First-principles data

HSE06 on r2SCAN+rVV10 geometries predicts that t-phase ZrO2 (P42/nmc) with 6.25% Sc (cation-site basis) and 1.56% compensating O vacancies (O-site basis) (coherent with the (001) plane of the polar phase at +1% biaxial strain, in its own most stable orientation, one SQS supercell (Zr30Sc2O63)) (remark: not checked against measurements) has a theoretical band gap (counting any defect levels) of 5.42 eV.
HSE gives t-phase HfO2 (P42/nmc) with 12.5% Er (cation-site basis) and 3.12% compensating O vacancies (O-site basis) (relaxed lattice parameters and positions (zero stress), one Hf28Er4O62 SQS, no configurational averaging) (remark: not checked against measurements; the tetragonal cell is distorted, and is tetragonal only on average; 4f levels left out) a theoretical band gap (counting any defect levels) of 6.02 eV.
HSE06 on r2SCAN+rVV10 geometries gives t-phase ZrO2 (P42/nmc) with 6.25% In (cation-site basis) and 1.56% compensating O vacancies (O-site basis) (coherent with the (111) plane of the polar phase at -2% biaxial strain, in its own most stable orientation, one SQS supercell (Zr30In2O63)) (remark: not checked against measurements) a theoretical band gap (counting any defect levels) of 5.27 eV.
HSE06 on r2SCAN+rVV10 geometries predicts that HfO2:Zr in the polar orthorhombic phase at 25% cation substitution, the dopants filling adjacent (100) cation planes in turn (mechanically free, Hf24Zr8O64 cell, lowest of the unconstrained pathways found for reversing the polarization of 32 formula units) has a theoretical band gap (at the transition state) of 5.78 eV.
HSE06 on r2SCAN+rVV10 geometries gives AlN, layered hexagonal, buckling suppressed by constraint, cation-site dopants Zn (8.33%) and Si (8.33%) (epitaxially strained to the (0001) plane of the wurtzite phase at -2% biaxial strain, single Al40Zn4Si4N48 SQS) (remark: this method missed its lab check) a theoretical band gap (counting any defect levels) of 4.49 eV.
HSE predicts that o-ZrO2 (Pca2₁, polar) (σij = 0 for all components) has a theoretical band gap of 5.57 eV.
HSE06 on r2SCAN+rVV10 geometries predicts that cation-anion co-doped ZrO2 (Ga on 3.12% of metal sites, F on 1.56% of anion sites) in the antipolar orthorhombic Pbca phase (relaxed lattice parameters and positions (zero stress), one Zr31GaO63F SQS, no configurational averaging) (remark: not checked against measurements) has a theoretical band gap (counting any defect levels) of 5.41 eV.
HSE06 on r2SCAN+rVV10 geometries gives Al-substituted polar orthorhombic HfO2 with Al on 6.25% of cation sites and 1.56% of the O sites vacant to compensate it (film orientation (111), biaxial strain -1%, one Hf30Al2O63 SQS, switching path: uniform, polar ↔ spacer layer swap) (remark: another path to the same state is lower) a theoretical band gap (at the transition state) of 5.50 eV.